Computed values

rSCAN run on rhombohedral Cd2Ni3Si (R-3m, No. 166) finished: D(E) averaged from about 0.2 eV below to about 0.2 eV above E_F = 0.390 states/eV per atom
DFT-LDA run on trigonal NiSe2 (P-3m1, No. 164), +2.4% equibiaxial strain in (0001) finished: D(E) averaged from about 0.2 eV below to about 0.2 eV above E_F = 0.484 states/eV per atom, mean carrier speed at the Fermi energy = 5.033 10⁵ m/s
GGA-PBEsol run on trigonal Al2AsB2P3 (P3m1, No. 156), +3% [0001]/[11-20] shear strain finished: D(E) averaged from about 0.2 eV below to about 0.2 eV above E_F = 0.086 states/eV per atom, ΔE vs. the undeformed cell = 1.767 meV per atom, shear stress σ_s = 1.161 GPa
r²SCAN run on tetragonal CoTa2 (I4/mcm, No. 140), (001)-plane biaxial strain: -3%, cell clamped out of plane finished: D(E) averaged from about 0.2 eV below to about 0.2 eV above E_F = 0.748 states/eV per atom, ΔE vs. the undeformed cell = 52.12 meV per atom, mean biaxial stress (tension positive) = -19.42 GPa
HSE run on tetragonal AgInTiZn (P4mm, No. 99) finished: D(E) averaged from about 0.2 eV below to about 0.2 eV above E_F = 0.382 states/eV per atom, mean carrier speed at the Fermi energy = 5.490 10⁵ m/s
r²SCAN run on cubic F6FeNb (Fm-3m, No. 225) (remark: doubtful: the cells may be in different spin or electronic states, so their differences needn't come from the stated change) finished: D(E) averaged from about 0.2 eV below to about 0.2 eV above E_F = 0.597 states/eV per atom, largest local magnetic moment (spin contribution) = 3.696 μB
r2SCAN+SOC run on cubic Cu4PdSb (F-43m, No. 216), +3.38% [001]/[110] shear strain finished: D(E) averaged from about 0.2 eV below to about 0.2 eV above E_F = 0.389 states/eV per atom, ΔE vs. the undeformed cell = 2.207 meV per atom, shear stress σ_s = 1.536 GPa
r²SCAN run on rhombohedral CuGePS (R3m, No. 160), at the lattice parameters of CuGePSe finished: D(E) averaged from about 0.2 eV below to about 0.2 eV above E_F = 0.056 states/eV per atom
WC run on hexagonal Sc2Te (P6_3/mmc, No. 194) finished: D(E) averaged from about 0.2 eV below to about 0.2 eV above E_F = 1.905 states/eV per atom
HSE run on tetragonal FeMn2Pb (P4/mmm, No. 123) finished: D(E) averaged from about 0.2 eV below to about 0.2 eV above E_F = 0.261 states/eV per atom, spin polarisation near the Fermi level = 0.89 %, largest local magnetic moment (spin contribution) = 4.359 μB
LDA (VWN) run on hexagonal Ge2PTi3Zr3 (P-62m, No. 189) finished: D(E) averaged from about 0.2 eV below to about 0.2 eV above E_F = 0.375 states/eV per atom
GGA-PBEsol run on rhombohedral In5N4P (R3m, No. 160), under an applied pressure of 5 GPa finished: D(E) averaged from about 0.2 eV below to about 0.2 eV above E_F = 0.061 states/eV per atom